DFT results

reaction 2 MoSi2(s) + MoH2Cp2(g) → 3 MoC(s) + 4 SiC(s) + 3 CH4(g) by optB88-vdW//rev-vdW-DF2 (remark: this method missed its lab check, putting depositions too far uphill) -> electronic reaction energy -6.06 eV, reaction free energy with each gas at 1 bar (200 °C) -7.18 eV, reaction free energy with each gas at 1 bar (300 °C) -7.37 eV, reaction free energy with each gas at 1 bar (400 °C) -7.57 eV
reaction cyclo[C(CC)CCCHCHCH]* → cyclo[C(C)CCCHCHCH]* + C* on Ru(10-15) by rev-vdW-DF2 -> C-C distance in the transition state (breaking bond) 2.09 Å, magnitude of the transition state's imaginary frequency (rigid slab) 341 cm-1, net Bader charge on the adsorbate in the transition state -1.64 e, zero-point correction to the forward barrier -0.07 eV
MoOCl₄_ad on the Si termination of tetragonal MoSi₂(112) already bearing O adatoms at an areal density of 12.1 nm⁻², 1.24 nm² cell by rev-vdW-DF2 (remark: the surface itself rearranges; an adsorbed state may be short-lived; it may split as it lands; the layer has a lower arrangement that the search missed; may include a further rebuilding of the surface) -> shortest bond from adsorbate Cl to surface Si 2.23 Å, shortest bond from adsorbate O to surface Si 1.69 Å, longest Mo-Cl bond length within the adsorbate 2.62 Å, Mo-O bond length within the adsorbate 1.82 Å
ferroelectric Pca21-phase Hf₀.₅Zr₀.₅O₂ with uncompensated V_O (6.25% of O sites), stress-free, one quasi-random Hf16Zr16O60 cell by r2SCAN+rVV10 (remark: not checked against measurements) -> mean static permittivity (at fixed strain) 22.9, mean optical permittivity 5.74, static permittivity along the long axis a (at fixed strain) 20.6, static permittivity along b (at fixed strain) 24.6, static permittivity along the polar axis c (at fixed strain) 23.5
initially bare Si0.5Ge0.5(100), with buckled dimers (p(2×2)), after adsorbing 9.8 F per nm², reaction F(g) → F(surface), 1.23 nm² cell by RPBE//r2SCAN+rVV10 (remark: r2SCAN+rVV10 missed its lab check on metals; a rebuilt layer, which a real surface needn't reach; one random arrangement of the alloy) -> mean reaction energy (from zero up to this coverage) -5.02 eV
bare W(110), reaction Mo(NMe2)4 → C8H23MoN4* + H* (by C-H scission; Mo(NMe2)4 = tetrakis(dimethylamido)molybdenum), 1.13 nm² cell by rev-vdW-DF2//r2SCAN+rVV10 (remark: not checked against measurements; other bonds change too) -> reaction energy (from the separated reactants to the adsorbed products) -5.38 eV
gas-phase dissociative electron attachment e⁻ + PtMe(cod) → Pt(cod)⁻ + CH3, cod: 1,5-cyclooctadiene by r2SCAN-D4//ωB97X-D3(BJ) (remark: not checked against measurements) -> thermochemical threshold energy at 0 K 1.95 eV
clean β-Si₃N₄(0001) surface, C atom (bonded to 3 H and In; one of 2 alike) of intact adsorbed InMe3, coverage 0.67 per nm² by r2SCAN+rVV10 (remark: the surface is metastable, as it has a lower form; partly dissociated, with a bond stretched by over 18%; at best metastable, as a reacted form is lower) -> bond length C-H 1.09 Å, bond length C-In 2.13 Å, height above the adsorbate-free surface's top heavy atom 2.3 Å
O interstitial near the amorphous SiO₂/amorphous InGaZnO₄ interface, 3.2 Å into the amorphous InGaZnO4 from interface 2, bonded to 2 In + 1 O at charge +1, bonded to 3 In + 1 Zn at charge -2 by HSE06 hybrid DFT (remark: one site in one model; one charge is only metastable; the glass itself may hold the carrier; includes a wider rearrangement of the stack; this method missed its lab check; includes rebonding) -> vertical level above valence band of amorphous InGaZnO4 (charge -1 to 0) 0.08 eV, relaxation energy after the vertical transition (charge -1 to 0) 3.02 eV, mass-weighted displacement ΔQ between the charge states (0/-1) 21.4 amu^½ Å
alpha-quartz silica (P3₂21), hydrogen-oxygen pair (Hᵢ–Oᵢ), charge 0, spin 1/2, about C1 symmetry, nucleus: Si with 5 O at 1.63 to 1.95 Å, 1.95 Å from the atom with the most spin by HSE06 hybrid DFT (remark: the isotropic part lacks core polarization) -> principal ²⁹Si hyperfine value (smallest in size) 22.0 MHz, principal ²⁹Si hyperfine value (middle in size) 24.2 MHz, principal ²⁹Si hyperfine value (largest in size) 24.4 MHz
hydroxylated α-Al₂O₃(0001) termination with 15.3 μ-OH/nm², I atom (bonded to Si; accepting 2 H bonds from O; one of 2 alike) of intact adsorbed SiH2I2, coverage 0.73 per nm² by r2SCAN on r2SCAN+rVV10 geometries -> Bader charge of I (ground state) -0.59 e, Bader charge of I (with the core hole, counting its charge) 0.10 e, adsorbate's gain of Bader electrons with the core hole (which overstates the charge transfer) 0.14, range of the initial-state I 3d5/2 shifts over the like atoms (highest less lowest) 0.33 eV
NiSb₃Zr₅ (P6₃/mcm), r2SCAN structure by HSE06 + Boltzmann transport with a constant relaxation time (remark: the same calculation in r2SCAN missed its lab check on Hall coefficients for a constant mean free path; the mean Hall coefficient's sign depends on the scattering that is assumed; so anisotropic that a polycrystal's value can lie far from the mean) -> ordinary weak-field Hall coefficient at 295 K (negative if electron-like) (field along a) 0.125 ×10⁻¹⁰ m³/C, ordinary weak-field Hall coefficient at 295 K (negative if electron-like) (field along c) -6.14 ×10⁻¹⁰ m³/C, ordinary weak-field Hall coefficient at 295 K (negative if electron-like) (averaged over directions) -1.96 ×10⁻¹⁰ m³/C